Formula	Space group	Method	Remark	Formation energy referenced to the Pmmm phases of Pb4S3Se and Sn4S3Se [meV/atom]
ordered SnPbS1.5Se0.5	Pmmm, No. 47	PET-OMat-S (machine-learned potential)	doubtful: the cell and its end members may not have kept one structure	9.928
SnPb3S3Se	Pmmm, No. 47	HSE06	doubtful: it includes the strain energy of another functional's geometry	-0.002